Simulation summary

Cl at the coincidence interface of Mo(110) with N-terminated TiN(111), one solute atom per 0.98 nm², matched at 14:13 surface cells, rotated by 0.8°, TiN strained by 0.2% and -2.7%; r2SCAN meta-GGA (remark: not checked against measurements; an idealized interface, with no sites tried inside the TiN; the fracture surfaces are metastable); solute segregation energy to the free Mo fracture surface relative to a substitutional site in bulk Mo (negative if bound) -6.79 eV
wurtzite GaN (P63mc), Be on Ga's site, charge -1; r2SCAN + T-matrix (remark: not checked against measurements; the defect's scattering is probably a little low; a weak resonance can come from the cell's size); phonon-scattering resonance frequency f_res 7.8 THz
intermediate of the gas-phase ligand exchange Ru(C2H5)Cp(CO)2 + AlCl3 → Ru(C2H5)Cl(CO)2 + AlCpCl2, singlet, with both the old and the new bonds; PW6B95-D3(BJ)//ωB97X-D3(BJ) (remark: not checked against measurements); H − H(separated reactants) at 298 K -25.3 kJ mol⁻¹
TiN(100) (clean surface), (2,4-dimethylpentadienyl)(ethylcyclopentadienyl)ruthenium adsorbed on a full inhibitor layer of acetylacetone (enol) (bound by Hacac → C5H7O2* + ½ H2; 3.4 per nm²), less one molecule per cell,, 1.78 nm² cell; optB88-vdW//r2SCAN+rVV10 (remark: not checked against measurements; its electronic state is in doubt); molecular ΔE_ads (negative for binding) -0.76 eV
amorphous InGaZnO4, Zn atom (bonded to 4 O; to 5 O without the defect; 2.32 Å from the defect) at an O vacancy (charge +2; the missing O was bonded to 3 In and 1 Zn; nearest metals In at 2.2 Å, Zn at 2.3 Å, In at 2.4 Å, In at 2.6 Å and Ga at 3.1 Å); r2SCAN meta-GGA (remark: not checked against measurements; a learned potential made the glass; without the cell's charged background, about 0.2 eV higher per unit of positive charge; with the core hole its sign may differ); initial-state Zn 1s core-level binding energy shift relative to the Zn average in the defect-free film 0.52 eV; initial-state Zn 1s core-level binding energy shift relative to the same atom in the defect-free structure 0.60 eV
SiCH3* → CH3* + Si* on Mo(110); rev-vdW-DF2 (remark: not checked against measurements); ΔE of reaction with adsorbates at infinite separation -0.04 eV
α-cristobalite SiO2(101) with 4.9 Q3 silanols (single Si-OH) per nm², reaction O-H* + SiH2(NHtBu)2 → O-SiH2(NHtBu)* + tBuNH2 (first ligand exchange), 1.63 nm² cell; RPBE//r2SCAN+rVV10 (remark: r2SCAN+rVV10 missed its lab check on barriers); activation barrier from the adsorbed state 0.49 eV; ΔE_TS with reactants at infinite separation as reference 0.51 eV; reverse activation energy from the adsorbed products 1.04 eV; overall energy barrier including desorption (largest rise from any state to a later one) 0.51 eV
an isolated pair of neutral Cr and Rb atoms, lowest electronic state found, head-on collision, by centre-of-mass energy; scalar-relativistic ωB97M-V (remark: not checked against measurements); distance of closest approach r_0 at E = 1 eV 2.207 Å; distance of closest approach r_0 at E = 3 eV 1.953 Å; distance of closest approach r_0 at E = 10 eV 1.635 Å; distance of closest approach r_0 at E = 30 eV 1.346 Å; distance of closest approach r_0 at E = 100 eV 1.050 Å; distance of closest approach r_0 at E = 300 eV 0.808 Å